1. β-cristobalite-type GeO2 (space group No. 122), +3% biaxial strain in the (001) plane: DFT (r2SCAN) unit-cell edge length a 5.210 Å, c 7.324 Å, calculated density 3.496 g/cm^3, out-of-plane strain normal to (001) -2.788 % [experiment: unstrained GeO2 (α, tetragonal, P42/mnm): density 6.239 g/cm³ (293 K)]
2. Sn2Hf (space group No. 140): DFT (r2SCAN) unit-cell edge length a 7.170 Å, c 6.043 Å, calculated density 8.893 g/cm^3, mean nearest-neighbour distance 2.994 Å, mean separation ⟨d⟩ between hafnium and its 10 closest neighbors 3.000 Å
3. MoNbSSe3 (space group No. 156): r2SCAN+D3(BJ) unit-cell edge length a 3.344 Å, c 12.75 Å, calculated density 6.160 g/cm^3, mean nearest-neighbour distance 2.522 Å
4. SnCu2Au2Sb (space group No. 107), +1% biaxial strain in the (001) plane: DFT (r2SCAN) unit-cell edge length a 4.253 Å, c 12.35 Å, calculated density 11.32 g/cm^3, mean nearest-neighbour distance 2.685 Å, minimum first-shell coordination distance d_min of Sb 2.777 Å, maximum first-shell bond length around antimony 3.015 Å